DFT-r2SCAN run on PbS2 [Pnnm, No. 58], (001) surface plane, 10.9 Å thick film finished: EA = 3.81 eV
PBEsol+D3(BJ) run on Al2GaTe3 [C2/m, No. 12], nanosheet, layer count 1 finished: EA = 3.30 eV
r2SCAN+D3(BJ) run on Ga3In3SeTe5 [Cm, No. 8], nanosheet, layer count 2 finished: cleaving energy = 0.27 J/m²
DFT-r2SCAN run on Ni4Ru [Immm, No. 71], (001) surface plane, 12.4 Å thick film finished: average DOS within approximately ±0.2 eV of the Fermi level = 1.285 states/eV per atom
DFT-r2SCAN run on Al6Ga2Co [P31m, No. 157], neutral Ga-site vacancy (VGa), 54-atom supercell, referenced to the pure elements (remark: doubtful) finished: defect formation energy = 1.58 eV
DFT-HSE06 run on W4Ge3Si5 [Amm2, No. 38], Al replacing Si (AlSi) (next to 3 Ge, 2 Si and 5 W), with 20% aluminum finished: average DOS within approximately ±0.4 eV of the Fermi level = 0.201 states/eV per atom
DFT-r2SCAN run on Ni5PdSe8 [I-4m2, No. 119], neutral Ni-site vacancy (VNi) (6-fold site), 28-atom supercell, referenced to the pure elements finished: defect formation energy = 2.00 eV
DFT-r2SCAN run on AgRbF2 [R-3m, No. 166], (10-10) surface plane, 3.5 Å thick film finished: EA = 2.48 eV
DFT-r2SCAN run on rock-salt GaTe [Fm-3m], Fe substituting for Ga, 1 in 27 (remark: doubtful) finished: substitutional energy = 0.52 eV
DFT-PBEsol run on NbTa6 [R-3, No. 148], (11-20) surface plane, 12.3 Å thick film finished: average DOS within approximately ±0.2 eV of the Fermi level = 1.387 states/eV per atom
HSE06+D3(BJ) run on ZrI2Cl [Ama2, No. 40], Ta replacing Zr (TaZr), 1 of 8 replaced finished: substitutional energy = 3.16 eV
r2SCAN+rVV10 run on MoW2N3 [P-6m2, No. 187], (11-20) surface plane, 8.5 Å thick film (remark: doubtful: it includes the strain energy of another functional's geometry) finished: surface energy σ = 2.28 J/m²